{"formula": "P63mc InN(10-10) on top of Pmc21 InGaN2(100) [wurtzite (11-20)], fit 3", "xc": "r2SCAN+rVV10", "work of separation [J/m²]": 1.64, "shortest distance across [Å]": 2.16, "interface dipole [eV]": 0.145}
{"formula": "P21/m HfTe3(001) on I4/mmm SnF4(001)", "xc": "r2SCAN+rVV10", "remark": "this method failed a lab check: work of separation", "work of separation [J/m²]": 0.268}
{"formula": "R-3c Al2O3(0001) on Pnma SnSe(100)", "xc": "r2SCAN+rVV10", "work of separation [J/m²]": 0.733, "shortest distance across [Å]": 2.50, "interface dipole [eV]": 0.317}
{"formula": "I41/a BaWO4(001) on top of Cmcm Sr3Sn2O7(100)", "xc": "r2SCAN+rVV10", "work of separation [J/m²]": 0.906, "shortest distance across [Å]": 2.44, "interface dipole [eV]": 1.46}
{"formula": "F-43m GaAs(111)B on R3m InSe(0001)", "xc": "r2SCAN+rVV10", "work of separation [J/m²]": 0.342, "shortest distance across [Å]": 2.53, "interface dipole [eV]": 0.555}
{"formula": "Im-3m W(100) on top of P6/mmm TiB2(10-12), fit 4", "xc": "r2SCAN+rVV10", "work of separation [J/m²]": 6.24, "shortest distance across [Å]": 2.33, "contact potential [eV]": 0.987}
{"formula": "R-3m Bi2Se3(0001) on P21/m V2O5(001)", "xc": "r2SCAN+rVV10", "work of separation [J/m²]": 0.226, "shortest distance across [Å]": 2.97, "interface dipole [eV]": -1.52}
{"formula": "P2/c GdTaO4(11-1) on top of P63mc ZnS(10-10)", "xc": "r2SCAN+rVV10", "work of separation [J/m²]": 0.781, "shortest distance across [Å]": 1.94, "interface dipole [eV]": -0.750}
{"formula": "bilayer TaOI2", "xc": "r2SCAN+rVV10", "work of separation [J/m²]": 0.251, "shear stiffness [GPa/nm]": 16.9, "gap between the layers' outermost nuclei [Å]": 2.86}
{"formula": "Cr(110)/NbN(110) stack", "xc": "r2SCAN+rVV10", "work of separation [J/m²]": 3.86, "work of adhesion (at most twice the metal's surface energy) [J/m²]": 3.86, "contact angle [degrees]": 76.6, "spacing [Å]": 1.65}
{"formula": "C2/m Ga2O3(100) on top of F-43m CdS(100)", "xc": "r2SCAN+rVV10", "work of separation [J/m²]": 0.545, "shortest distance across [Å]": 2.35, "interface dipole [eV]": 0.0990}
{"formula": "P63/mmc La(0001) on top of P63/mmc CuS(0001)", "xc": "r2SCAN+rVV10", "work of separation [J/m²]": 4.56, "shortest distance across [Å]": 2.83, "contact potential [eV]": -0.378}
{"formula": "Fm-3m SrS(100) on top of Fm-3m SrSe(100)", "xc": "r2SCAN+rVV10", "work of separation [J/m²]": 1.10, "shortest distance across [Å]": 3.01, "interface dipole [eV]": -0.371}
{"formula": "Fm-3m Ca(111) on top of Pm-3m AuZn(111)", "xc": "r2SCAN+rVV10", "work of separation [J/m²]": 2.52, "shortest distance across [Å]": 2.75, "contact potential [eV]": -1.43}
{"formula": "F-43m CdTe(111)A on top of Pnma SnSe(100), fit 2", "xc": "r2SCAN+rVV10", "work of separation [J/m²]": 0.391, "shortest distance across [Å]": 2.99, "interface dipole [eV]": 0.242}
{"formula": "Pnma TiSi(110) on top of Pm-3m BaSnO3(110)", "xc": "r2SCAN+rVV10", "remark": "this method failed a lab check: work of separation", "work of separation [J/m²]": 2.33}